Simulation summary

V4SiSe4 in Pbam
functional: r²SCAN+rVV10
volume: 20 Å³/atom

YCo2Zn3 in Imma
functional: r2SCAN
volume: 15 Å³/atom

ScRh2Sb in P4/mmm
functional: r2SCAN
volume: 17 Å³/atom

Ti4CrFe3 in P4/mmm
functional: r2SCAN
volume: 13 Å³/atom

Ti6WIr5 in Cmmm
functional: r2SCAN
volume: 15 Å³/atom

TlPr(SeO3)2 in C2/c
functional: r2SCAN
volume: 17 Å³/atom

ditungsten trinitride in Cm
functional: r2SCAN
volume: 11 Å³/atom

Ca3Mg9Rh2 in Immm
functional: r2SCAN
volume: 24 Å³/atom

RuRh2Au in P4/mmm
functional: r2SCAN
volume: 15 Å³/atom

Na4Ce3InS8 in R-3m
functional: r2SCAN
volume: 24 Å³/atom

KCe2Te6 in Amm2
functional: r²SCAN+rVV10
volume: 35 Å³/atom

ordered CuGa0.5Al0.5O5As in P2_1
functional: r2SCAN
volume: 13 Å³/atom